Computed values

The neutral point defect Sn_i in intermetallic Mg4Sn3 [Immm, #71] (35-atom cell) was studied in r2SCAN, where its DOS near EF (about ±0.4 eV) equals 0.344 states/eV per atom.

The point defect Cd_Mg (site 2 of 3) in intermetallic Mg6LaCu2 [P4/mmm, #123] (1 in 24) was studied in HSE06, where its DOS near EF (about ±0.4 eV) equals 0.444 states/eV per atom.

Within r2SCAN, Ni substituting for Rh (site 2 of 2) in Rh3In [I4/mmm] (16.7% Ni) is found to have a DOS near EF (about ±0.4 eV) of 0.940 states/eV per atom, a spin polarisation near the Fermi level of 4.85 %, a total magnetic moment per cell of 1.787 μ_B and a largest atomic spin magnetic moment of 0.615 μ_B.

Within optPBE-vdW, the neutral point defect O_i in Ir4Zn3Si (iridium zinc silicide) [I4/mmm, #139] (32-atom cell) is found to have a DOS near EF (about ±0.4 eV) of 0.337 states/eV per atom.

Within PBEsol, La3Ag2NiGaSn2 [Amm2, #38] is found to have a DOS near EF (about ±0.4 eV) of 0.642 states/eV per atom and a ΔH_mix relative to La3Ag2NiSn3 (P-62m) and La3Ag2NiGa3 (P-62m) of -1.525 meV atom⁻¹.

Within r2SCAN, the point defect Pb_Al (12-fold site) in intermetallic CaRhAl5 [P4/mmm, #123] (1 in 20) is found to have a DOS near EF (about ±0.4 eV) of 0.304 states/eV per atom.

Within PBEsol, Ta5Si3 (pentatantalum trisilicide) [Fmmm, #69] is found to have a DOS near EF (about ±0.4 eV) of 0.360 states/eV per atom.

Within MS1, BaCoSi2 (barium cobalt silicide) [Pmmn, #59] is found to have a DOS near EF (about ±0.4 eV) of 0.516 states/eV per atom.